Simulation summary

At the ωB97M-V/C-PCM//B3LYP-D4 level, the aqueous cleavage of the Zr-O bond of ZrF3-OZr(OH)3 (a cluster model of ZrO2) by OH⁻ (3 further explicit waters, etchant at 1 mol/L, hydrolysis) (remark: this method missed its lab check; the metal has fewer neighbors than in many solids, so may react far more easily than its film; the metal may hold too few waters; ωB97M-V's barriers on metals are below measured ones; forms with a further bridge, which can be much lower, were left out) shows an effective activation Gibbs energy at 25 °C (maximum rise above the lowest preceding minimum, reactants included) of 72.1 kJ mol⁻¹ and a lg(k/s⁻¹) per bond from Eyring theory at 25 °C and c(etchant) = 1 mol/L of 0.2.

At the r²SCAN-D4/SMD//B3LYP-D4 level, aqueous-phase silicon–nitrogen bond hydrolysis assisted by H₂SO₄ in silicon nitride modeled as the Si(OH)₃-N(SiH₃)₂ cluster (associative mechanism, not the lowest pathway located, 3 additional explicit waters, preformed etchant complex at 1 mol/L) (remark: this method missed its lab check; ωB97M-V's Si-N barriers are far below those from measured etch rates) shows an effective activation Gibbs energy at 25 °C (maximum rise above the lowest preceding minimum, reactants included) of 51.4 kJ mol⁻¹.

According to ωB97M-V/C-PCM//B3LYP-D4, the cleavage of the Al–N bond by H₂SO₄ in water for the Al(OH)₂(H₂O)-NHAl(OH)₂(H₂O) cluster model of AlN (3 additional explicit water molecules, 1 M preassociated etchant, incoming ligand binds to the metal first) (remark: this method missed its lab check; the metal has fewer neighbors than in many solids, so may react far more easily than its film; the metal may hold too few waters; ωB97M-V's barriers on metals are below measured ones; forms with a further bridge, which can be much lower, were left out) has an effective activation Gibbs energy at 25 °C (maximum rise above the lowest preceding minimum, reactants included) of 93.7 kJ mol⁻¹ and a decadic logarithm of the Eyring–Polanyi rate per bond in s⁻¹ at 25 °C with the pre-formed etchant complex at 1 mol dm⁻³ of -3.6.

At the DLPNO-CCSD(T)/CBS//B3LYP-D4 plus ωB97M-V/SMD solvation level, the aqueous cleavage of the Si-Cl bond of Si(OSiH3)(OH)2-Cl (a cluster model of SiO2 with leftover Cl) by HF2⁻ (3 further explicit waters, etchant at 1 mol/L, associative path) (remark: this method missed its lab check) shows an effective activation Gibbs energy at 25 °C (maximum rise above the lowest preceding minimum, reactants included) of 31.5 kJ mol⁻¹ and a lg(k/s⁻¹) per bond from Eyring theory at 25 °C and c(etchant) = 1 mol/L of 7.3.

At the r²SCAN-D4/SMD//B3LYP-D4 level, the oxidation of the In–P bond in In(OH)₂(H₂O)-PH₂ (a cluster model of InP) by aqueous H₂O₂ in the presence of H₃O⁺ (1 mol dm⁻³ preassociated etchant, 3 further water molecules treated explicitly, oxidation in more than one elementary step) (remark: this method missed its lab check; the metal has fewer neighbors than in many solids, so may react far more easily than its film; the metal may hold too few waters; ωB97M-V's barriers on metals are below measured ones) shows a Gibbs free energy of activation ΔG‡ at 25 °C for the greatest climb from the reactants or any previously reached minimum (whether or not on the path) of 65.0 kJ mol⁻¹ and a decadic logarithm of the Eyring–Polanyi rate per bond in s⁻¹ at 25 °C with the pre-formed etchant complex at 1 mol dm⁻³ of 1.4.

At the ωB97M-V/C-PCM//B3LYP-D4 level, hydrolytic cleavage of the gallium–phosphorus bond of the GaP model compound Ga(OH)₂(H₂O)-PH₂ by H2O in an aqueous medium (2 extra explicit H2O, pure water, hydrolysis reaction) (remark: this method missed its lab check; the metal has fewer neighbors than in many solids, so may react far more easily than its film; the metal may hold too few waters; ωB97M-V's barriers on metals are below measured ones) shows an effective activation Gibbs energy at 25 °C (maximum rise above the lowest preceding minimum, reactants included) of 73.0 kJ mol⁻¹ and a common logarithm of the transition-state theory (TST) rate per bond per second in pure water at 25 °C of 0.0.

At the r²SCAN-D4/SMD//B3LYP-D4 level, the Ge–H bond-breaking reaction of GeH(SiH₃)₂–H, a cluster model for SiGe, with OH⁻(aq) (3 additional explicit water molecules, 1 M etchant, direct pathway without adduct formation) (remark: this method missed its lab check; ωB97M-V's barriers for Ge and SiGe are far above those from measured etch rates) shows an effective activation Gibbs energy at 25 °C (maximum rise above the lowest preceding minimum, reactants included) of 113.2 kJ mol⁻¹ and a lg(k/s⁻¹) per bond from Eyring theory at 25 °C and c(etchant) = 1 mol/L of -7.0.

At the ωB97M-V/SMD//B3LYP-D4 level, silicon-germanium bond oxidation by an aqueous etchant of H₂O₂ plus HCl in the SiH₂(GeH₃)-GeH₃ cluster used to model SiGe (3 additional explicit water molecules, 1 M preassociated etchant, single-step oxidation) (remark: this method missed its lab check; ωB97M-V's barriers for Ge and SiGe are far above those from measured etch rates) shows an effective activation Gibbs energy at 25 °C (maximum rise above the lowest preceding minimum, reactants included) of 139.5 kJ mol⁻¹ and a decadic logarithm of the Eyring–Polanyi rate per bond in s⁻¹ at 25 °C with the pre-formed etchant complex at 1 mol dm⁻³ of -11.6.